Calculated properties

At the HSE12s level, SnSiC in P-3m1 shows a single-crystal elastic constant C44 of 55.56 GPa, a VRH Poisson's ratio of 0.218, a longitudinal wave velocity of the polycrystalline aggregate of 6.543 km s⁻¹, a S-wave velocity of the polycrystalline material of 3.929 km s⁻¹ and a Debye characteristic temperature from elastic data of 497.9 K. As measured, unstrained SrGa2O4 (phase not stated) has an optical gap of 4.7 eV (optical absorption). According to TASK, strontium gallate in P21/m (on the lattice of SrIn2O4) has a computed band gap of 3.95 eV. At the DFT (PBEsol) level, TaMo5 in Cmmm (+2% biaxial strain in the (001) plane) shows a DOS near E_F (about ±0.2 eV) of 0.516 states/eV per atom and an average in-plane normal stress (+ tensile, − compressive) of 7.812 GPa. At the PET-OMat-S (machine-learned potential) level, AgTi4 in I4/mmm (+3% shear strain between [100] and [001]) shows a min. optical phonon freq. at Γ (imag. as negative) of 90.80 1/cm.